## vacancy on an O site with F incorporated, near the interface of SiO2 on Si(001) (structure model 3), 1.8 Å into the a-SiO2 from interface 1
DFT-r2SCAN results
remark: one site in one model; its depth differs with its charge; the same calculation in HSE06 missed its lab check
(+1/0) charge transition level above the Si VBM: 0.47 eV

## interstitial Si near the interface of HfO2/SiO2 on Si(001), 0.4 Å into the amorphous SiO2 from interface 2, the first interface of SiO2 with HfO2, bonded to 3 O + 1 Si at charge +2, bonded to 3 O + 1 Si at charge 0
TASK results
remark: one site in one model; one charge is only metastable; includes a wider rearrangement of the stack; not converged with the cell's size; the same calculation in HSE06 missed its lab check
(+2/0) charge transition level above the Si VBM: 1.63 eV

## silicon vacancy (V_Si) in the vicinity of the Si(001)-HfO2 interface, 3.1 Å beneath the top (001) surface of Si in contact with HfO2, interface 1
DFT-HSE06 results
remark: one site in one model; includes a wider rearrangement of the stack; the carrier is trapped on other atoms nearby; this method missed its lab check
(+1/0) charge transition level above the Si VBM: 0.77 eV